Computed values

- adsorbate-free W(110) surface, ordered monolayer of the alcohol C8H18O (R-OH → RO* + ½ H2, R = octyl), 3.54 molecules per nm², 1 per cell: rev-vdW-DF2 (remark: not checked against measurements) reaction energy per molecule relative to the uncoated surface and gas-phase molecules (negative = favorable) -2.18 eV, areal reaction energy ΔE/A (uncoated surface and gas as reference, ΔE < 0 favorable) -7.7 eV/nm², substrate work function before coating 5.06 eV
- bare TiN(100), ordered monolayer of the phosphonic acid C12H11O3P (R-PO(OH)2 → RPO3H* + ½ H2, R = biphenyl-4-yl), 4.48 molecules per nm², 2 per cell: optB88-vdW on rev-vdW-DF2 geometries (remark: not checked against measurements) reaction energy per molecule relative to the uncoated surface and gas-phase molecules (negative = favorable) -4.05 eV
- Si(100)-(2×1), with one H on each dimer atom, ordered monolayer of the alkene C12H7F17 (Si-H* + R-CH=CH2 → Si-CH2CH2R*, R = 1H,1H,2H,2H-perfluorodecyl), 2.26 molecules per nm², 2 per cell: r2SCAN+rVV10 on rev-vdW-DF2 geometries (remark: not checked against measurements) reaction energy per molecule relative to the uncoated surface and gas-phase molecules (negative = favorable) -2.29 eV
- bare α-Al2O3(0001), ordered monolayer of the amine C12H27N (R-NH2 → RNH2*, R = dodecyl), 2.56 molecules per nm², 1 per cell: r2SCAN+rVV10 on rev-vdW-DF2 geometries (remark: not checked against measurements) reaction energy per molecule relative to the uncoated surface and gas-phase molecules (negative = favorable) -2.90 eV
- adsorbate-free anatase TiO2(101), ordered monolayer of the phosphonic acid C2H7O3P (R-PO(OH)2 → RPO3H* + H*, R = ethyl, H* on a surface anion), 5.17 molecules per nm², 2 per cell: r2SCAN+rVV10 on rev-vdW-DF2 geometries (remark: not checked against measurements; protons moved, so the layer isn't quite the equation's product) reaction energy per molecule relative to the uncoated surface and gas-phase molecules (negative = favorable) -2.19 eV
- adsorbate-free Mo(110) surface, ordered monolayer of the thiol C11H24OS (R-SH → RS* + ½ H2, R = 11-hydroxyundecyl), 4.09 molecules per nm², 2 per cell: BEEF-vdW on rev-vdW-DF2 geometries (remark: not checked against measurements) reaction energy per molecule relative to the uncoated surface and gas-phase molecules (negative = favorable) -2.93 eV, substrate work function before coating 4.80 eV
- adsorbate-free GaN(10-10), ordered monolayer of the thiol C12H26S (R-SH → RS* + H*, R = dodecyl, H* on a surface anion), 2.43 molecules per nm², 2 per cell: BEEF-vdW on rev-vdW-DF2 geometries (remark: not checked against measurements) reaction energy per molecule relative to the uncoated surface and gas-phase molecules (negative = favorable) -3.24 eV
- adsorbate-free Ru(0001) surface, ordered monolayer of the carboxylic acid C11H5F17O2 (R-COOH → RCOO* + ½ H2, R = 1H,1H,2H,2H-perfluorodecyl), 3.17 molecules per nm², 2 per cell: r2SCAN+rVV10 on rev-vdW-DF2 geometries (remark: not checked against measurements) reaction energy per molecule relative to the uncoated surface and gas-phase molecules (negative = favorable) -2.29 eV, substrate work function before coating 5.17 eV
- adsorbate-free Cu2O(111), ordered monolayer of the phosphonic acid C11H25O3P (R-PO(OH)2 → RPO3H* + H*, R = undecyl, H* on a surface anion), 4.84 molecules per nm², 3 per cell: BEEF-vdW on rev-vdW-DF2 geometries (remark: not checked against measurements; a non-stoichiometric surface may be more stable; not every molecule is bonded to the surface; protons moved, so the layer isn't quite the equation's product; includes a rearrangement of the surface) reaction energy per molecule relative to the uncoated surface and gas-phase molecules (negative = favorable) -2.18 eV
- α-cristobalite SiO2(101) (4.9 single silanols/nm²), ordered monolayer of the silanetriol C6H7F9O3Si (O-H* + R-Si(OH)3 → O-Si(OH)2R* + H2O, R = 1H,1H,2H,2H-perfluorohexyl), 2.45 molecules per nm², 1 per cell: BEEF-vdW on rev-vdW-DF2 geometries (remark: not checked against measurements; the silanes aren't cross-linked) reaction energy per molecule relative to the uncoated surface and gas-phase molecules (negative = favorable) -1.09 eV
- clean monoclinic HfO2(001), ordered monolayer of the amine C10H6F17N (R-NH2 → RNH2*, R = 1H,1H,2H,2H-perfluorodecyl), 1.9 molecules per nm², 1 per cell: optB88-vdW on rev-vdW-DF2 geometries (remark: not checked against measurements) reaction energy per molecule relative to the uncoated surface and gas-phase molecules (negative = favorable) -2.67 eV
- adsorbate-free Co(0001) surface, ordered monolayer of the sulfonic acid C12H26O3S (R-SO3H → RSO3* + ½ H2, R = dodecyl), 4.76 molecules per nm², 1 per cell: rev-vdW-DF2 (remark: not checked against measurements) reaction energy per molecule relative to the uncoated surface and gas-phase molecules (negative = favorable) -2.19 eV, areal reaction energy ΔE/A (uncoated surface and gas as reference, ΔE < 0 favorable) -10.4 eV/nm², substrate work function before coating 5.23 eV
- adsorbate-free Cu(111) surface, ordered monolayer of the carboxylic acid C5H10O2 (R-COOH → RCOO* + ½ H2, R = butyl), 4.55 molecules per nm², 1 per cell: rev-vdW-DF2 (remark: not checked against measurements) reaction energy per molecule relative to the uncoated surface and gas-phase molecules (negative = favorable) -0.89 eV, areal reaction energy ΔE/A (uncoated surface and gas as reference, ΔE < 0 favorable) -4.0 eV/nm², substrate work function before coating 5.07 eV
- adsorbate-free Rh(111) surface, ordered monolayer of the thiol C8H18S (R-SH → RS* + ½ H2, R = octyl), 5.36 molecules per nm², 1 per cell: BEEF-vdW on rev-vdW-DF2 geometries (remark: not checked against measurements) reaction energy per molecule relative to the uncoated surface and gas-phase molecules (negative = favorable) -1.98 eV, substrate work function before coating 5.36 eV
- H-passivated Ge(100)-2×1 surface with H–Ge–Ge–H dimers, ordered monolayer of the alkyne C6H10 (Ge-H* + R-C≡CH → Ge-CH=CHR*, R = butyl), 3.13 molecules per nm², 1 per cell: BEEF-vdW on rev-vdW-DF2 geometries (remark: not checked against measurements) reaction energy per molecule relative to the uncoated surface and gas-phase molecules (negative = favorable) -1.94 eV
- clean monoclinic ZrO2(-111), ordered monolayer of the alcohol C12H26O (R-OH → RO* + H*, R = dodecyl, H* on a surface anion), 4.51 molecules per nm², 2 per cell: r2SCAN+rVV10 on rev-vdW-DF2 geometries (remark: not checked against measurements; protons moved, so the layer isn't quite the equation's product) reaction energy per molecule relative to the uncoated surface and gas-phase molecules (negative = favorable) -2.36 eV
- bare monoclinic WO3(001), ordered monolayer of the alcohol C10H5F17O (R-OH → RO* + H*, R = 1H,1H,2H,2H-perfluorodecyl, H* on a surface anion), 3.69 molecules per nm², 2 per cell: optB88-vdW on rev-vdW-DF2 geometries (remark: not checked against measurements; protons moved, so the layer isn't quite the equation's product) reaction energy per molecule relative to the uncoated surface and gas-phase molecules (negative = favorable) -2.43 eV
- bare Ag(111), ordered monolayer of the carboxylic acid C19H38O2 (R-COOH → RCOO* + ½ H2, R = octadecyl), 5.56 molecules per nm², 2 per cell: BEEF-vdW on rev-vdW-DF2 geometries (remark: not checked against measurements) reaction energy per molecule relative to the uncoated surface and gas-phase molecules (negative = favorable) -0.88 eV, substrate work function before coating 4.65 eV
- adsorbate-free AlN(10-10), ordered monolayer of the thiol C8H18S (R-SH → RS* + H*, R = octyl, H* on a surface anion), 2.59 molecules per nm², 2 per cell: r2SCAN+rVV10 on rev-vdW-DF2 geometries (remark: not checked against measurements) reaction energy per molecule relative to the uncoated surface and gas-phase molecules (negative = favorable) -3.76 eV
- adsorbate-free Au(111) surface, ordered monolayer of the phosphonic acid C8H19O3P (R-PO(OH)2 → RPO3* + H2, R = octyl), 4.58 molecules per nm², 1 per cell: r2SCAN+rVV10 on rev-vdW-DF2 geometries (remark: not checked against measurements; without the herringbone reconstruction) reaction energy per molecule relative to the uncoated surface and gas-phase molecules (negative = favorable) 0.61 eV, substrate work function before coating 5.25 eV
- bare Ta(110), ordered monolayer of the phosphonic acid C10H6F17O3P (R-PO(OH)2 → RPO3H* + ½ H2, R = 1H,1H,2H,2H-perfluorodecyl), 2.61 molecules per nm², 1 per cell: rev-vdW-DF2 (remark: not checked against measurements) reaction energy per molecule relative to the uncoated surface and gas-phase molecules (negative = favorable) -3.64 eV, areal reaction energy ΔE/A (uncoated surface and gas as reference, ΔE < 0 favorable) -9.5 eV/nm², substrate work function before coating 5.06 eV
- β-phase Si3N4(0001) (areal densities: OH 6.0 nm⁻², NH 6.0 nm⁻²), ordered monolayer of the silanetriol C8H20O3Si (O-H* + R-Si(OH)3 → O-Si(OH)2R* + H2O, R = octyl), 4 molecules per nm², 2 per cell: optB88-vdW on rev-vdW-DF2 geometries (remark: not checked against measurements; the silanes aren't cross-linked) reaction energy per molecule relative to the uncoated surface and gas-phase molecules (negative = favorable) -1.31 eV